Simulation summary

α-cristobalite SiO2(101) surface with 4.9 single silanol groups per nm², band of the O-H stretch of hydrogen-bonded OH bonded to Si (the lower in wavenumber of 2 such; one mode per cell) at the reacting site after the step Al-O-H* + Hf(NMe2)4 → Al-O-Hf(NMe2)3* + HNMe2 (earlier: AlMe3 monomer binds at O-H and loses Me as CH4, then H2O replaces the grafted group's Me with OH, releasing CH4 (twice)), 1.6 nm² surface cell; r2SCAN+rVV10 (remark: such values missed their lab check in r2SCAN+rVV10; the product may have lower forms); harmonic vibrational frequency 2020 cm-1; harmonic wavenumber after deuteration (H → D) 1507 cm-1